Calculated properties

Task: estimate the HSE12s result for the point defect $\mathrm{V_{Ta}}$ (q = 0) (next to 8 Rh and 4 Ta) in tetragonal Rh$_2$IrTa$_3$ (P4/mmm) (24-atom cell).
Answer: DOS near E$_F$ (about ±0.4 eV) 0.587 states/eV per atom

Q: What does vdW-DF-C09 give for monoclinic Cu$_5$NiIr (Cm)?
A: The DOS near E$_F$ (about ±0.4 eV) is 0.699 states/eV per atom.